Within r²SCAN, LiY2AlO [P4/mmm] is found to have a plasma frequency of 1.86 eV, a rms Fermi velocity of 3.99 ×10⁵ m/s, a resistivity times mean free path of 61.8 ×10⁻¹⁶ Ω m², a lowest plasma frequency of 1.59 eV, a highest plasma frequency of 2.30 eV and a resistivity times mean free path along best axis of 45.1 ×10⁻¹⁶ Ω m². Within r²SCAN, monoclinic Ca2Ir2Zn3 [C2/m] is found to have a plasma frequency of 3.98 eV, a rms Fermi velocity of 5.06 ×10⁵ m/s, a resistivity times mean free path of 16.7 ×10⁻¹⁶ Ω m², a lowest plasma frequency of 2.77 eV, a highest plasma frequency of 4.92 eV and a resistivity times mean free path along best axis of 12.5 ×10⁻¹⁶ Ω m². orthorhombic HfFeB3 [Cmcm] was studied in r²SCAN, where its plasma frequency equals 1.92 eV, its rms Fermi velocity equals 2.59 ×10⁵ m/s, its resistivity times mean free path equals 37.7 ×10⁻¹⁶ Ω m², its lowest plasma frequency equals 1.63 eV, its highest plasma frequency equals 2.11 eV and its resistivity times mean free path along best axis equals 30.0 ×10⁻¹⁶ Ω m². Within r²SCAN, HfTi3CN3 [Pm-3m] is found to have a plasma frequency of 6.41 eV, a rms Fermi velocity of 6.66 ×10⁵ m/s and a resistivity times mean free path of 8.17 ×10⁻¹⁶ Ω m². Within r²SCAN, Mg2NbPt3 [P4/mmm] is found to have a plasma frequency of 5.89 eV, a rms Fermi velocity of 7.29 ×10⁵ m/s, a resistivity times mean free path of 11.1 ×10⁻¹⁶ Ω m², a lowest plasma frequency of 5.80 eV, a highest plasma frequency of 6.05 eV and a resistivity times mean free path along best axis of 10.5 ×10⁻¹⁶ Ω m². Within r²SCAN, cubic MnCoPtGa [F-43m] is found to have a plasma frequency of 5.63 eV, a rms Fermi velocity of 8.03 ×10⁵ m/s, a resistivity times mean free path of 13.1 ×10⁻¹⁶ Ω m² and a spin polarisation of current of 89 %. Within r²SCAN, Ti3Cu4Sn4 [Immm] is found to have a plasma frequency of 2.30 eV, a rms Fermi velocity of 3.17 ×10⁵ m/s, a resistivity times mean free path of 34.1 ×10⁻¹⁶ Ω m², a lowest plasma frequency of 1.96 eV, a highest plasma frequency of 2.70 eV and a resistivity times mean free path along best axis of 26.2 ×10⁻¹⁶ Ω m². Within r²SCAN, orthorhombic TiFeB3 [Cmcm] is found to have a plasma frequency of 2.35 eV, a rms Fermi velocity of 2.62 ×10⁵ m/s, a resistivity times mean free path of 25.2 ×10⁻¹⁶ Ω m², a lowest plasma frequency of 1.98 eV, a highest plasma frequency of 2.54 eV and a resistivity times mean free path along best axis of 21.2 ×10⁻¹⁶ Ω m². monoclinic YAu8Zn2 [C2/m] was studied in r²SCAN, where its plasma frequency equals 4.73 eV, its rms Fermi velocity equals 8.57 ×10⁵ m/s, its resistivity times mean free path equals 19.8 ×10⁻¹⁶ Ω m², its lowest plasma frequency equals 4.40 eV, its highest plasma frequency equals 5.01 eV and its resistivity times mean free path along best axis equals 18.1 ×10⁻¹⁶ Ω m². Within r²SCAN, rhombohedral Mg2Co3Si [R-3m] is found to have a plasma frequency of 3.07 eV, a rms Fermi velocity of 2.84 ×10⁵ m/s, a resistivity times mean free path of 16.4 ×10⁻¹⁶ Ω m², a lowest plasma frequency of 3.06 eV, a highest plasma frequency of 3.09 eV and a resistivity times mean free path along best axis of 16.1 ×10⁻¹⁶ Ω m². hexagonal HfRuSi [P-62m] was studied in r²SCAN, where its plasma frequency equals 4.14 eV, its rms Fermi velocity equals 5.18 ×10⁵ m/s, its resistivity times mean free path equals 15.6 ×10⁻¹⁶ Ω m², its lowest plasma frequency equals 2.08 eV, its highest plasma frequency equals 6.54 eV and its resistivity times mean free path along best axis equals 6.70 ×10⁻¹⁶ Ω m². tetragonal Pd2AgGa2 [P4/mbm] was studied in r²SCAN, where its plasma frequency equals 5.67 eV, its rms Fermi velocity equals 7.87 ×10⁵ m/s, its resistivity times mean free path equals 13.0 ×10⁻¹⁶ Ω m², its lowest plasma frequency equals 5.39 eV, its highest plasma frequency equals 6.20 eV and its resistivity times mean free path along best axis equals 9.88 ×10⁻¹⁶ Ω m². monoclinic Co4AsP3 [Pm] was studied in r²SCAN, where its plasma frequency equals 3.64 eV, its rms Fermi velocity equals 4.46 ×10⁵ m/s, its resistivity times mean free path equals 17.6 ×10⁻¹⁶ Ω m², its lowest plasma frequency equals 3.18 eV, its highest plasma frequency equals 4.24 eV and its resistivity times mean free path along best axis equals 13.3 ×10⁻¹⁶ Ω m². Within r²SCAN, monoclinic AgV4S8 [C2/m] is found to have a plasma frequency of 0.87 eV, a rms Fermi velocity of 2.01 ×10⁵ m/s, a resistivity times mean free path of 136 ×10⁻¹⁶ Ω m², a lowest plasma frequency of 0.58 eV, a highest plasma frequency of 1.04 eV and a resistivity times mean free path along best axis of 91.7 ×10⁻¹⁶ Ω m². CuAuSn2Se4 [Fmm2] was studied in r2SCAN+rVV10, where its plasma frequency equals 2.74 eV, its rms Fermi velocity equals 3.83 ×10⁵ m/s, its resistivity times mean free path equals 30.0 ×10⁻¹⁶ Ω m², its lowest plasma frequency equals 1.92 eV, its highest plasma frequency equals 3.87 eV and its resistivity times mean free path along best axis equals 18.0 ×10⁻¹⁶ Ω m². Within r²SCAN, FeNb3S6 [P6322] is found to have a plasma frequency of 1.47 eV, a rms Fermi velocity of 1.71 ×10⁵ m/s, a resistivity times mean free path of 42.9 ×10⁻¹⁶ Ω m², a lowest plasma frequency of 0.81 eV, a highest plasma frequency of 1.71 eV and a resistivity times mean free path along best axis of 31.8 ×10⁻¹⁶ Ω m². trigonal Sc4CSb2N [P-3m1] was studied in r²SCAN, where its plasma frequency equals 4.48 eV, its rms Fermi velocity equals 4.97 ×10⁵ m/s, its resistivity times mean free path equals 14.5 ×10⁻¹⁶ Ω m², its lowest plasma frequency equals 1.77 eV, its highest plasma frequency equals 5.34 eV and its resistivity times mean free path along best axis equals 10.6 ×10⁻¹⁶ Ω m². Within r²SCAN, triclinic Cu2Au13 [P-1] is found to have a plasma frequency of 7.21 eV, a rms Fermi velocity of 11.1 ×10⁵ m/s, a resistivity times mean free path of 11.1 ×10⁻¹⁶ Ω m², a lowest plasma frequency of 6.41 eV, a highest plasma frequency of 7.66 eV and a resistivity times mean free path along best axis of 10.1 ×10⁻¹⁶ Ω m². monoclinic Pd2Pt4Ag [C2/m] was studied in r²SCAN, where its plasma frequency equals 3.94 eV, its rms Fermi velocity equals 2.57 ×10⁵ m/s, its resistivity times mean free path equals 10.3 ×10⁻¹⁶ Ω m², its lowest plasma frequency equals 3.47 eV, its highest plasma frequency equals 4.17 eV and its resistivity times mean free path along best axis equals 8.87 ×10⁻¹⁶ Ω m². orthorhombic Y7Rh2Pd2 [Imm2] was studied in r²SCAN, where its plasma frequency equals 1.70 eV, its rms Fermi velocity equals 1.91 ×10⁵ m/s, its resistivity times mean free path equals 35.7 ×10⁻¹⁶ Ω m², its lowest plasma frequency equals 1.47 eV, its highest plasma frequency equals 1.91 eV and its resistivity times mean free path along best axis equals 26.9 ×10⁻¹⁶ Ω m². Within r²SCAN, tetragonal BaRhInGe [P4/nmm] is found to have a plasma frequency of 4.58 eV, a rms Fermi velocity of 9.25 ×10⁵ m/s, a resistivity times mean free path of 23.9 ×10⁻¹⁶ Ω m², a lowest plasma frequency of 0.99 eV, a highest plasma frequency of 5.57 eV and a resistivity times mean free path along best axis of 16.4 ×10⁻¹⁶ Ω m². Within r²SCAN, tetragonal Ti5MnIr4 [P4/mmm] is found to have a plasma frequency of 3.49 eV, a rms Fermi velocity of 3.71 ×10⁵ m/s, a resistivity times mean free path of 17.0 ×10⁻¹⁶ Ω m², a lowest plasma frequency of 2.38 eV, a highest plasma frequency of 3.93 eV and a resistivity times mean free path along best axis of 13.7 ×10⁻¹⁶ Ω m². Within r2SCAN+rVV10, monoclinic K3As2Te4 [C2/c] is found to have a plasma frequency of 1.16 eV, a rms Fermi velocity of 2.28 ×10⁵ m/s, a resistivity times mean free path of 95.5 ×10⁻¹⁶ Ω m², a lowest plasma frequency of 0.51 eV, a highest plasma frequency of 1.50 eV and a resistivity times mean free path along best axis of 56.0 ×10⁻¹⁶ Ω m². Experiment gives Cu (Fm-3m) a plasma energy of 9 eV (approximate, Drude plasma energy). Within r²SCAN, cubic Cu [Fm-3m] is found to have a plasma frequency of 9.25 eV, a rms Fermi velocity of 11.5 ×10⁵ m/s and a resistivity times mean free path of 6.59 ×10⁻¹⁶ Ω m².